MgRh4Zn2In (space group P4/mmm) by optB88-vdW → near-Fermi-level density of states (DOS, window half-width ≈ 0.4 eV) 0.548 states/eV per atom